At the r²SCAN+rVV10 level, a free-standing (001) slab of tetragonal (P42/nmc) Hf0.5Zr0.5O2 with 6 cation layers (planes indexed in a 3.6 × 3.6 × 5.2 Å lattice, alternating hafnium and zirconium planes, 2 F replacing oxygen at each of 1 site(s) per 26 Å² per face) (remark: not checked against measurements; the film left that phase as it relaxed, and what it became depends on the search) shows a surface excess energy per unit area, averaged over the top and bottom surfaces and referenced to the crystal and free HF and H2O at 0 K of -0.130 J/m^2, an E_rel w.r.t. bulk monoclinic P21/c, HF(g) and H2O(g) at 0 K of 59.9 meV per cation, an E(products) − E(reactants) per O replaced by 2 F when the clean slab reacts with HF and liberates H2O of -2.931 eV and a magnitude of the vacuum-level offset between the two faces of 0.00 eV.

According to one-shot HSE06 on r²SCAN+rVV10 orbitals and geometries, a free-standing (100) slab of tetragonal (P42/nmc) ZrO2 with 8 cation layers (indexing cell: 3.6 × 3.6 × 5.2 Å, adsorbates: none) (remark: not checked against measurements; the film left that phase as it relaxed, and what it became depends on the search) has a surface excess energy per unit area relative to the parent crystal, averaged over both sides of 1.165 J/m^2 and a ΔE vs. bulk monoclinic (P21/c) of 436.6 meV per cation.

At the one-shot HSE06 on r²SCAN+rVV10 orbitals and geometries level, a freestanding HfO2 membrane with (001) faces and 2 cation layers, derived from the polar oIII polymorph (Pca2_1) (bare surfaces, in-plane lattice vectors optimized, as-cleaved areas, polar c-axis, faces assigned from the as-cleaved polarization) (remark: not checked against measurements; the film left that phase as it relaxed, and what it became depends on the search) shows a surface excess energy per unit area relative to the parent crystal, averaged over both sides of 0.670 J/m^2 and a ΔE vs. bulk monoclinic (P21/c) of 619.7 meV per cation.